Computed values

CsCl-type cobalt monosilicide by DFT (PBEsol) → average volume per atom 10.4 Å³ per atom
AlLaZn3 [I4mm], +1.6% [110] uniaxial strain by DFT (PBEsol) → electronic DOS in a window of about ±0.2 eV centered on the Fermi energy 0.443 states/eV per atom, energy difference ΔE with respect to the unstrained lattice 1.339 meV per atom, uniaxial stress (+ tensile, − compressive) 1.446 GPa
AlPtW6 [P4/mmm], lattice parameters set to W6PtNi values by r2SCAN meta-GGA → electronic DOS in a window of about ±0.2 eV centered on the Fermi energy 0.525 states/eV per atom
C4H6N4O3S2 [P-1], -1.5% biaxial strain in the (100) plane, other dimensions held by HSE06+D3(BJ) → calculated lowest direct bandgap 4.474 eV
HgSe3Sn2 [I4/mmm] by HSE06 hybrid DFT → calculated band gap 0.00 eV
Cs3H3MoO3 [R3], lattice parameters set to Cs3MoO3F3 values by DFT (PBEsol) → conduction-band effective mass 1.07 m₀
Ag8Sn3 [C2/m] by HSE06 hybrid DFT → heat of formation 0.01 eV/atom
NbTa3C2 [C2/m], +3% biaxial strain in the (001) plane by r2SCAN meta-GGA → maximum first-shell bond length around niobium 2.234 Å, strain along the (001) plane normal -1.934 %
Fe3RhSi4 [R3] by DFT-LDA → net magnetic moment μ 0.14 μ_B/atom
AlF6Rb3 [I4/mmm], lattice parameters set to Cs3AlF6 values by TASK → calculated band gap 8.82 eV
In2O3 (indium sesquioxide) [C2/m] by r2SCAN meta-GGA → conduction-band effective mass 0.16 m₀; vs experimental value: In2O3 (Ia-3): electron mass = 0.3 m_e (crystalline)
Cl6KLiMn [P312] by DFT-LDA → largest atomic spin magnetic moment 2.757 μ_B